Computed values

Compound  Space group  Case  Method  Remark  Average DOS within approximately ±0.4 eV of the Fermi level [states/eV per atom]
ordered W$_{0.5}$Mo$_{0.5}$Al$_{5}$  P312, no. 149  -1% uniaxial deformation along [11-20]  DFT (PBE)  -  0.189
TaNbC2  P-6  at 8 GPa  DFT (PBEsol)  -  0.556
PdNiGeSi  Pm, no. 6  at p = 3 GPa  WC  -  0.280
Sn$_{3}$PtTe$_{8}$  P-3m1, no. 164  -  rVV10  -  0.588
Ge$_{3}$Si$_{2}$C  Cm, no. 8  strained +4.5% in shear between [001] and [010]  AM05  doubtful: the cells may differ in a second way, such as a distortion that only some of them made, so their differences needn't come from the stated change  0.096
TiRuCN  Cm, no. 8  -  DFT (PBE)  -  0.359
ordered Ta$_{0.125}$Nb$_{0.875}$N  Pmm2, no. 25  +1.5% uniaxial deformation along [010]  PW91  -  0.197
Li$_{2}$CaSi  P4/mmm, no. 123  P4/mmm ordering, 67% unlike pairs  DFT (PBEsol)  -  0.715
W$_{3}$ZrS$_{4}$Se$_{4}$  P3m1, no. 156  -  DFT-LDA  -  0.205
ordered In$_{1.5}$Ga$_{1.5}$N$_{2}$As  P3m1, no. 156  -  DFT (PBEsol)  -  0.162
Ta$_{2}$Mo$_{4}$CN$_{5}$  P3m1, no. 156  ε$_{biax}$ = +2% in the (0001) plane  r2SCAN meta-GGA  -  0.399
ZrTaNb$_{4}$N$_{6}$  P3m1, no. 156  -  DFT (PBEsol)  -  0.250